Ga-site vacancy close to the interface of SiO2 on the polar GaN faces, GaN side of interface 2, the N-face (000-1) of GaN facing SiO2, 1.2 Å in, 4 N neighbours; HISS (remark: one site in one model; shallow levels aren't counted; the defect moves or rebonds away from this site; includes a wider rearrangement of the stack); thermodynamically stable charge state for EF at the GaN valence band maximum 3 e; equilibrium charge state with EF at the conduction band edge of GaN -3 e